AuCd-type NbPt, strained +1.8% in shear between [010] and [001] by GGA-PBEsol → density of states within about 0.2 eV of the Fermi level 0.839 states/eV per atom, mean Fermi velocity 4.106 10⁵ m/s, energy relative to the unstrained cell 1.296 meV/atom, shear stress 1.456 GPa
tetragonal Ti-Ag compound Ti<sub>2</sub>Ag in I4/mmm, no. 139 by HSE → density of states within about 0.2 eV of the Fermi level 0.382 states/eV per atom, mean Fermi velocity 5.270 10⁵ m/s
orthorhombic strontium phosphide (Sr<sub>2</sub>P) in Pnnm, no. 58 by HSE12s → density of states within about 0.2 eV of the Fermi level 0.806 states/eV per atom
tetragonal V-Au compound V<sub>8</sub>Au in I4/mmm, no. 139, (001) plane strained biaxially by +1% by GGA-PBEsol → density of states within about 0.2 eV of the Fermi level 1.001 states/eV per atom, energy relative to the unstrained cell 2.362 meV/atom, mean in-plane stress, positive in tension 2.904 GPa
trigonal Rh-In compound Rh<sub>2</sub>In<sub>3</sub> in P-3m1, no. 164 by rMS-RPBEl → density of states within about 0.2 eV of the Fermi level 0.649 states/eV per atom
VAl in P21/m by HSEsol → density of states within about 0.2 eV of the Fermi level 0.379 states/eV per atom, mean Fermi velocity 4.205 10⁵ m/s
cubic platinum aluminum boride (Pt<sub>6</sub>Al<sub>2</sub>B) in Fm-3m, no. 225 by r²SCAN → density of states within about 0.2 eV of the Fermi level 0.440 states/eV per atom
monoclinic Ca-Au-Sn compound CaAu<sub>2</sub>Sn<sub>2</sub> in P2<sub>1</sub>/m, no. 11 by LDA (remark: doubtful) → density of states within about 0.2 eV of the Fermi level 0.331 states/eV per atom